PBEsol (partly with r2SCAN force constants) + T-matrix and Boltzmann transport predicts that Re_In in GaInZnO4 (R3m, No. 160) (ordered configuration, +1 charge state, 3 unpaired spins, carrier scattering excluded, defect density 1e20 cm⁻³) (remark: the same calculation in r2SCAN missed its lab check on dopants that give free carriers; the defect's scattering is probably a little low; leaves out scattering by the defect's spin or reorientation; the real, disordered material conducts heat much less well) has an average inverse relaxation time for phonon-defect scattering at 0.5 THz of 0.011 ns⁻¹, an average inverse relaxation time for phonon-defect scattering at 1 THz of 0.15 ns⁻¹, an average inverse relaxation time for phonon-defect scattering at 1.5 THz of 0.71 ns⁻¹, an average inverse relaxation time for phonon-defect scattering at 2 THz of 2.9 ns⁻¹, an average inverse relaxation time for phonon-defect scattering at 3 THz of 30 ns⁻¹ and an average inverse relaxation time for phonon-defect scattering at 4 THz of 31 ns⁻¹.
r2SCAN+rVV10 predicts that the reaction Ca-O + NH3 → Ca-NH2 + H-O of one molecule with one Ca-O bond in amorphous CaMgSi2O6 network (single Ca–O bond (2.31 Å) chosen for low TS and product energies, attacked Ca with 6 O neighbours, leaving O with 1 Si and 2 Ca neighbours at angles of 108° and 132° to the bond) (remark: a learned potential made the glass; other bonds change too; the attacked bond doesn't fully break) has a zero-point vibrational energy (ZPVE) correction to the saddle-point energy relative to the free molecule and the gas-free glass of 0.05 eV and a zero-point vibrational energy correction to the reaction energy (isolated molecule and bare glass as reactants) of 0.06 eV.
DFT (PBEsol) gives the Sn impurity on the (111) surface of Rh (Fm-3m, No. 225) (unreconstructed stepped (332) slab, type-B close-packed step edge with a triangular microfacet, terraces 12.3 Å across, 8.0 Å of step per Sn atom) (remark: the same calculation in r2SCAN+rVV10 missed its lab check) an E_terrace − E_step (total energies at the most stable site of each kind, positive if the step is preferred) of 0.42 eV, a shift in step-edge energy per unit length for terrace-to-step transfer of tin of -52 meV/Å, a log₁₀(θ_step/θ_terrace) for the most favorable step and terrace sites in the dilute Boltzmann limit at 25 °C of 7.1, a log₁₀(θ_step/θ_terrace) for the most favorable step and terrace sites in the dilute Boltzmann limit at 200 °C of 4.5 and a log₁₀(θ_step/θ_terrace) for the most favorable step and terrace sites in the dilute Boltzmann limit at 400 °C of 3.1.
HSE06-D3(BJ)//r2SCAN+rVV10 gives the reaction GeH3C4H9(g) → GeH2C4H9* + H* (dissociative adsorption) at neighbouring atoms of two dimers in one row (bare Si and bare Si) on (2×1) reconstruction of clean Si(001) (periodic cell with a 2.36 nm² cross section) (remark: r2SCAN+rVV10 missed its lab check on barriers; a state with two lone dangling bonds may have a lower, spin-polarized form) a transition-state energy above the adsorbed reactants of 0.47 eV, a TS energy relative to isolated reactants of -0.51 eV, a ΔE‡_rev of 2.01 eV and an overall barrier Eb (biggest climb from any state to a downstream state in the energy diagram) of 0.47 eV.
DFT (PBEsol) predicts that the band of the O-H stretch of hydrogen-bonded OH bonded to Si (the 3rd highest in wavenumber of 3 such; one mode per cell) at the reacting site after the step O-SiMe3* + Sn(NMe2)4 → O-Sn(NMe2)3* + SiMe3(NMe2) (earlier: SiMe3(NMe2) binds at O-H and loses NMe2 as HNMe2) on α-cristobalite SiO2(101) surface with 4.9 single silanol groups per nm² (lateral cell size 1.6 nm²) (remark: not checked against measurements; the product may have lower forms) has an IR intensity per cell with the field normal to the surface of 840 km/mol.
HSE06 on r2SCAN geometries predicts that an In atom (bonded to 5 O; 2.90 Å from the defect) at interstitial H (charge +1; as a hydroxyl; nearest metals In at 2.6 Å, Ga at 2.6 Å, Ga at 2.7 Å, In at 2.9 Å and In at 2.9 Å) in In-Ga-O in the amorphous phase (In:Ga at. ratio 3:1) (remark: such values missed their lab check, which had only other elements; a learned potential made the glass) has a ¹¹⁵In C_Q of -104 MHz.
optB88-vdW//rev-vdW-DF2 gives NO on CO/Ru(0001) at a precoverage of 9.8 CO/nm² (simulation cell of 1.02 nm² in the surface plane) (remark: the same calculation in rev-vdW-DF2 missed its lab check on clean surfaces) a surface binding energy of the adsorbate, Eb (negative if bound) of -2.50 eV and a shift in adsorption energy vs. the clean surface (positive if weaker) of 0.29 eV.
r2SCAN+rVV10//rev-vdW-DF2 predicts that COH* → CO* + H* on the Mo/Si-terminated (110) surface of tetragonal MoSi2 (remark: not checked against measurements) has an energy change of the surface reaction, each species adsorbed on its own of -0.69 eV.
PBEsol ΔSCF on HSE06 geometries gives an added Cl atom (bonded to 1 Zn at 2.36 Å and 1 Al at 2.49 Å with an angle of 141°; 0.5 Å into the amorphous InGaZnO4 from the interface) at an O vacancy with added 2 Cl (charge +2; 1.2 Å into the amorphous InGaZnO4 from the interface) in a stack of amorphous Al2O3 on amorphous InGaZnO4 (remark: atoms' shifts narrowly missed their lab check; one small model of the interface; includes a wider rearrangement of the stack) a XPS binding energy of Cl 2p3/2 from the valence-band edge of amorphous InGaZnO4, with single-line calibration to experiment of 197.52 eV.
r2SCAN meta-GGA gives a Zn atom (bonded to 4 O; 3.61 Å from the defect) at interstitial H (charge -1; as a hydroxyl; nearest metals Ga at 2.4 Å, Zn at 2.6 Å, In at 3.0 Å, Ga at 3.1 Å and Ga at 3.5 Å) in amorphous In-Ga-Zn oxide (In:Ga:Zn = 1:2:1) (remark: not checked against measurements; a learned potential made the glass; it may ionize in a larger cell; metals trap two of the electrons, and in HSE06 such forms are almost never as stable as charge +1; without the cell's charged background, about 0.2 eV higher per unit of positive charge; with the core hole its sign may differ) a ΔEB(Zn 1s, initial state) with respect to the pristine-film Zn average of -0.55 eV and an initial-state Zn 1s core-level binding energy shift relative to the same atom in the defect-free structure of -0.28 eV.
HSE06 on r2SCAN geometries gives an O atom (bonded to 2 In and 2 Zn; 3.93 Å from the defect) at an O vacancy with one H 2.0 Å away (charge -1; as H on metal; the missing O was bonded to 3 In and 1 Zn; the metals nearest to the vacant site are Zn at 1.5 Å, In at 2.0 Å, In at 2.3 Å, In at 2.8 Å and In at 3.0 Å) in In-Zn-O in the amorphous phase (In:Zn at. ratio 1:1) (remark: such values missed their lab check; a learned potential made the glass; it may ionize in a larger cell; metals trap two of the electrons, and in HSE06 such forms are almost never as stable as charge +1) a ¹⁷O quadrupolar coupling constant C_Q of 2.85 MHz.
r2SCAN+rVV10 predicts that the reaction P=O + HCl → P(Cl)-OH of one molecule with one P=O bond in BPSG with an atomic ratio B:P:Si = 3:2:14 (modeled as Si28B6P4O75) (at one 1.45 Å bond picked as typical, with the attacked P bonded to O at 1.45, O at 1.57, O at 1.57 and O at 1.58 Å, and the double bond's O to 1 P, at the transition state) (remark: the glass is a bond-switching model) has a net Bader charge of the phosphorus atom under attack of 3.54 e, a q_Bader(double-bond O) of -1.37 e, a partial charge (Bader) on the molecule's Cl of -0.55 e and a transferred-H Bader charge of 0.65 e.
r2SCAN meta-GGA predicts that diffusion of the pair of substitutional C and a vacancy on N sites along the Σ5 (210)[001] symmetric tilt grain boundary in rock-salt TiN (remark: not checked against measurements) has a migration barrier along [001] of 3.27 eV, a migration barrier along [1-20] of 3.52 eV, a migration barrier along the easiest direction, referenced to bulk of -1.28 eV and a migration barrier in the easiest direction minus the bulk's, plus the segregation energy of -1.33 eV.
DFT (PBEsol) gives the band of the umbrella of CH3 bonded to Si (one mode per cell) at the reacting site after the step SiH3CH3(g) → SiH2CH3* + H* (at the two atoms of one dimer (bare Si and bare Si)) on clean Si0.5Ge0.5(001)-2×1 (lateral cell size 2.5 nm²) (remark: the product may have lower forms) a harmonic wavenumber of 1204 cm⁻¹.
harmonic transition-state theory on RPBE//rev-vdW-DF2 predicts that the bond scission step CoCl2* → CoCl* + Cl* on the Al/Co-terminated (110) facet of CoAl decorated with Al adatoms at 14.3 nm⁻² (simulation cell of 0.91 nm² in the surface plane) has a log10 of the reactive sticking coefficient at 300 °C of 0.0.
r2SCAN meta-GGA gives an O vacancy in the interfacial region between an amorphous Al2O3 film and the ZnO(11-20) substrate (2.3 Å into the ZnO from interface 1, total charge 0, reaction: the O vacancy + H2 → 2 H on its cations) (remark: one path at one site in one model; more than one step, with one saddle converged; not checked against measurements) a transition-state energy relative to the isolated neutral site and gas-phase H2 of 1.95 eV.
optB88-vdW//rev-vdW-DF2 gives Al(N(CH3)2)2(CH3) adsorbed on Al-terminated γ-TiAl(110) (remark: the same calculation in rev-vdW-DF2 missed its lab check on binding energies) a Gibbs free energy change on adsorption (harmonic) at 400 °C and 10 Pa of -0.40 eV.
rev-vdW-DF2 predicts that CdI2-type ZnBr2 on SnS2 in antiparallel AbC BaC stacking (anion positions in capital letters, lowest plane first, strained to remove the lattice mismatch) (remark: not checked against measurements) has a change in electrostatic potential from the bottom vacuum to the top vacuum of 116.2 mV, an interlayer shear mode (SM) frequency for rigid layers of 15.6 cm⁻¹ and a rigid-layer compressional mode frequency of 30.3 cm⁻¹.
r2SCAN meta-GGA predicts that bulk GaSb (F-43m) in which Sn substitutes for 6.25% of the Ga (N_Sn = 1.1×10²¹ cm⁻³) (neutral dopants in a periodic supercell, undoped r2SCAN+rVV10 lattice parameters) (remark: not checked against measurements; rough, as the carriers share unlike valleys) has a calculated shift in band-gap energy when only the dopants' lattice strain is included of -0.163 eV.
HSE06 hybrid DFT gives Sb_Si close to the Si4O5N2–Si(001) interface (1.2 Å into the amorphous Si4O5N2 from interface 2, at a site bonded to 1 N + 3 O, Fermi level at the VBM of Si, against rhombohedral Sb and Si) (remark: one site in one model; not converged with the cell's size; not checked against measurements) a formation energy for a defect charge of +1 of 4.18 eV and a formation energy for a defect charge of 0 of 5.03 eV.
ωB97M-V/C-PCM//B3LYP-D4 predicts that the aqueous cleavage of the Sn-O bond of Sn(CH3)(OH)2-OSn(OH)2CH3 (a cluster model of a tin-oxo resist) by H2O2 (keeping its O-O bond) (3 extra explicit H2O, [etchant] = 1 M, incoming ligand coordinates to the metal first) (remark: this method missed its lab check; the change with temperature is unreliable; the metal has fewer neighbors than in many solids, so may react far more easily than its film; the metal may hold too few waters; ωB97M-V's barriers on metals are below measured ones; forms with a further bridge, which can be much lower, were left out) has a log10 of the reaction rate per bond in 1/s from the Eyring equation at 80 °C with 1 M etchant of 9.7.
r2SCAN+rVV10 predicts that the band of the bend of OH bonded to two Hf and Mo (the lower in wavenumber of 2 such; 2 modes per cell) at the reacting site after the step N-H* + MoO2Cl2 → N-MoO2Cl* + HCl on aminated monoclinic HfO2(001), with 3.8 bridging NH2 and 3.8 bridging OH per nm² (1.1 nm² cell) (remark: such values missed their lab check in r2SCAN+rVV10; the product may have lower forms; less sure, as it couples to atoms that were held) has a harmonic vibrational frequency of the band's lowest mode of 581 cm⁻¹, a harmonic wave number of the uppermost mode in the band of 603 cm⁻¹, a harmonic vibrational wavenumber for light polarised along the surface normal of 602 cm⁻¹ and an ω_harm (E ∥ surface) of 594 cm⁻¹.
ωB97M-V/SMD//B3LYP-D4 predicts that Si–Si scission by aqueous HF/CH3COOH in SiH2(SiH3)-SiH3 (Si cluster model) (with 3 extra water molecules treated explicitly, 1 mol L⁻¹ preassembled etchant, via an associative pathway) (remark: this method missed its lab check) has a ΔGRC relative to isolated reactants (T = 25 °C) of 27.3 kJ/mol.
r2SCAN meta-GGA gives an O vacancy with added 2 H near the interface of SiO2 on Si(001) (model 3) (0.3 Å from interface 1 on the Si side) (remark: one site in one model; this method missed its lab check) a bond length Si-H (q = 0) of 1.479 angstrom, a harmonic Si-H stretch frequency at charge 0 of 2223 cm⁻¹, a Si-H stretch wavenumber with anharmonic correction, charge 0 of 2155 cm⁻¹, a harmonic Si–D stretching frequency, charge state 0 of 1599 cm⁻¹ and an anharmonic ν(Si-D), q = 0 of 1564 cm⁻¹.
harmonic transition-state theory on rev-vdW-DF2 gives the surface reaction CH2CCH_ads → CH2C_ads + CH_ads on Ni2Al3(10-11), Al termination (remark: this method missed its lab check on barriers; a much lower path may exist) a log10 of the forward rate constant in s⁻¹ at 200 °C of -7.0, a log10 of the forward rate constant in s⁻¹ at 300 °C of -3.5, a log10 of the forward rate constant in s⁻¹ at 400 °C of -1.0 and a log10 of the reverse rate constant in s⁻¹ at 300 °C, per site at unit coverages of -10.8.
optB88-vdW//rev-vdW-DF2 gives Ni(PF3)4 on Al/Ni-terminated NiAl(110) with 7.3 preadsorbed CH3 per nm² (simulation cell of 1.64 nm² in the surface plane) (remark: the same calculation in rev-vdW-DF2 missed its lab check on clean surfaces) a surface binding energy of the adsorbate, Eb (negative if bound) of -0.70 eV and a shift in adsorption energy vs. the clean surface (positive if weaker) of -0.07 eV.
rev-vdW-DF2 predicts that splitting of adsorbed cyclo[CH(SiI3)CHCHCHCH] into adsorbed Cp and adsorbed SiI3 on the Si-terminated (110) facet of Mo5Si3 (remark: this method missed its lab check; the barrier may be far too high, as the path may not begin at the reactant's lowest pose; DFT didn't follow the whole path) has an activation energy from the adsorbed reactant of 0.88 eV and a transition-state level on the energy profile, with the gas-phase reactant as zero of -1.00 eV.
optB88-vdW//rev-vdW-DF2 predicts that the H-transfer step from adsorbed CH3NC(CH3)NC to the Co(0001) surface, CH3NC(CH3)NC* → CH2NC(CH3)NC* + H* (remark: not checked against measurements) has an energy change of the surface reaction, each species adsorbed on its own of 0.17 eV.
r2SCAN+rVV10 gives a 3-atom W cluster on the bare m-WO3(001) surface (unreacted with the surface) (remark: this method missed its lab check; may include a change of the surface itself; an atom lies within the surface; rests on an intact structure that is metastable against reacting with the surface; the flat form may be barely stable, or a saddle; the flat form isn't level) a heaped or upright minus flat-lying energy difference of -0.12 eV.
G0W0@ωB97X-D3(BJ)//ωB97X-D3(BJ) gives gaseous SF (name: sulfur monofluoride) (remark: not checked against measurements) a binding energy of occupied level 1, counted from the highest, with levels of like energy grouped of 10.2 eV, a binding energy of occupied level 2, counted from the highest, with levels of like energy grouped of 10.7 eV, a binding energy of occupied level 3, counted from the highest, with levels of like energy grouped of 11.8 eV, a binding energy of occupied level 4, counted from the highest, with levels of like energy grouped of 16.6 eV, a binding energy of occupied level 5, counted from the highest, with levels of like energy grouped of 17.0 eV and a binding energy of occupied level 6, counted from the highest, with levels of like energy grouped of 17.2 eV.
PBEsol ΔSCF on r2SCAN+rVV10 geometries predicts that a surface O atom (bonded to 2 Ti, and to Ta of the adsorbate; level with the adsorbate-free surface's top heavy atom; one of 2 alike) beside the adsorbed product of the step Ta(NMe2)5 → Ta(NMe2)4* + NMe2* on bare, unpassivated (101) surface of the anatase polymorph of TiO2 (at a coverage of 0.86/nm²) (remark: its lab check passed, but had no case like this; the product may have lower forms) has an O 1s binding energy (referenced to the vacuum level of the adsorbate-free surface, calibrated to one measured line) of 535.90 eV and an oxygen 1s core-electron binding energy shift (ΔCEBE) from the same level in the substrate of 0.23 eV.
HSE06 hybrid DFT gives Sn on Zn's site in zinc-blende ZnS (F-43m) (in its lowest form at each charge) (remark: not checked against measurements) a defect relaxation volume for q = 0 of 22.2 Å³, a slope of the defect formation energy versus biaxial strain in the (001) plane (tensile positive) for charge state 0 of -86 meV/% and a strain derivative of the defect formation energy under uniaxial tension along [110], charge state 0 of -44 meV/%.